compound & space group & system & method & remark & result \\
\hline
CrMoSe2S2 & P-6m2 & - & r2SCAN+rVV10 & - & nearest neighbours (Mo–S) 2.42 Å; nearest neighbours (Cr–Se) 2.45 Å \\
ScPSe$_2$S$_2$ & #2 & n-type carriers & HSE06 + spin-orbit coupling & - & Seebeck coefficient at 600 K (doping 1e+18 per cm³) -616 μV/K; Seebeck coefficient at 600 K (doping 1e+19 per cm³) -418 μV/K; Seebeck coefficient at 600 K (doping 1e+20 per cm³) -224 μV/K; Seebeck coefficient at 600 K (doping 1e+21 per cm³) -62 μV/K \\
BiCrO4F & C2/m & - & r²SCAN & - & highest polar longitudinal frequency 1043 cm-1 \\
BiNiB$_3$O$_7$ & #39 & - & r2SCAN+U & - & rms displacement along one axis at 0 K (Bi) 0.030 Å; rms displacement along one axis at 0 K (Ni) 0.037 Å; rms displacement along one axis at 0 K (B) 0.049 Å; rms displacement along one axis at 0 K (O) 0.049 Å \\
Cs$_2$Cu$_3$HfF$_{12}$ & #166 & - & r²SCAN & without LO-TO splitting & top optical phonon 590 cm⁻¹ \\
GeSiS$_3$ & #14 & holes & r2SCAN + spin-orbit coupling & - & Seebeck coefficient at 600 K (doping 1e+18 per cm³) 725 μV/K; Seebeck coefficient at 600 K (doping 1e+19 per cm³) 526 μV/K; Seebeck coefficient at 600 K (doping 1e+20 per cm³) 328 μV/K; Seebeck coefficient at 600 K (doping 1e+21 per cm³) 131 μV/K \\
BaAg2SnSe2S2 & C2 & - & r2SCAN+rVV10 and r2SCAN & - & largest longitudinal e 0.18 C/m²; largest longitudinal d 5.5 pC/N; largest shear d 10.4 pC/N; size of hydrostatic d 1.0 pC/N; largest longitudinal g 51.0 mV m/N; largest thickness coupling k2 0.5 % \\
Ba$_2$PtHfO$_6$ & #225 & at a temperature of 300 K & r²SCAN & - & frequency below which heat is carried (50%) 77 cm-1; frequency below which heat is carried (90%) 214 cm-1 \\
Al$_8$SbAs$_7$ & #216 & n-type carriers & r2SCAN + spin-orbit coupling & - & Seebeck coefficient at 600 K (doping 1e+18 per cm³) -428 μV/K; Seebeck coefficient at 600 K (doping 1e+19 per cm³) -239 μV/K; Seebeck coefficient at 600 K (doping 1e+20 per cm³) -110 μV/K \\
cubic Na$_2$S & - & - & r²SCAN & - & mean on site force constant (Na) 42 N/m; mean on site force constant (S) 72 N/m \\
La$_3$TaO$_7$ & #2 & at a temperature of 300 K & r²SCAN & - & lattice thermal conductivity (a) 3.6 W/(m K); lattice thermal conductivity (b) 3.0 W/(m K); lattice thermal conductivity (c) 4.5 W/(m K) \\
Cu(IO$_3$)$_2$ & #4 & - & r²SCAN & - & nearest neighbours (I–O) 1.81 Å; nearest neighbours (Cu–O) 1.95 Å \\
Cd$_2$TeS & #115 & - & r2SCAN+rVV10 & without LO-TO splitting & top optical phonon 240 cm⁻¹ \\
BaCaTi$_2$O$_6$ & #38 & - & r²SCAN & - & refractive indices for light polarised (along a) 2.249; refractive indices for light polarised (along b) 2.241; refractive indices for light polarised (along c) 2.097 \\
Y$_3$ONTe$_2$ & #62 & - & r²SCAN & - & mean phonon frequency (Y) 162 cm-1; mean phonon frequency (O) 413 cm-1; mean phonon frequency (N) 468 cm-1; mean phonon frequency (Te) 97 cm-1 \\
CuBr$_2$ & #12 & - & r2SCAN+rVV10 & - & theoretical least direct gap 0.82 eV \\
Rb$_3$AlO$_3$ & #12 & n-type carriers & r2SCAN + spin-orbit coupling & - & Seebeck coefficient at 900 K (doping 1e+18 per cm³) -520 μV/K; Seebeck coefficient at 900 K (doping 1e+19 per cm³) -324 μV/K; Seebeck coefficient at 900 K (doping 1e+20 per cm³) -144 μV/K \\
Zn$_3$In$_2$Te$_6$ & #146 & - & r2SCAN+rVV10 & - & energy of formation -0.48 eV per atom \\
EuZn$_2$As$_2$ & #164 & - & r²SCAN & - & percent change of axes for 1 percent of volume (a) 0.31; percent change of axes for 1 percent of volume (c) 0.38 \\
NaPr(SeO$_4$)$_2$ & #2 & - & r²SCAN & - & electron Frohlich coupling 3.08; electron polaron binding 147 meV; electron polaron mass 1.1 m_e; hole Frohlich coupling 9.01; mean longitudinal polar phonon 46 meV \\
KHC$_3$O$_2$ & #14 & - & r²SCAN & - & rms displacement at 298 K (K, a) 0.162 Å; rms displacement at 298 K (K, b) 0.149 Å; rms displacement at 298 K (K, c) 0.155 Å; rms displacement at 298 K (H, a) 0.241 Å; rms displacement at 298 K (H, b) 0.193 Å; rms displacement at 298 K (H, c) 0.166 Å \\
ZrAl$_4$C$_4$ & #164 & - & r²SCAN & - & mean phonon frequency (Zr) 203 cm-1; mean phonon frequency (Al) 364 cm-1; mean phonon frequency (C) 597 cm-1 \\
Sr3Cr2HfO9 & C2 & - & r2SCAN+U and HSE06 & - & elastic constant (C44) 116 GPa; elastic constant (C55) 111 GPa; elastic constant (C66) 111 GPa; elastic constant (C15) 6.6 GPa; elastic constant (C25) -0.5 GPa; elastic constant (C35) 2.0 GPa \\
double perovskite La$_2$MgSnO$_6$ & - & - & r²SCAN & - & rms displacement at 298 K (La, a) 0.071 Å; rms displacement at 298 K (La, b) 0.073 Å; rms displacement at 298 K (La, c) 0.071 Å; rms displacement at 298 K (Mg, a) 0.069 Å; rms displacement at 298 K (Mg, b) 0.070 Å; rms displacement at 298 K (Mg, c) 0.068 Å \\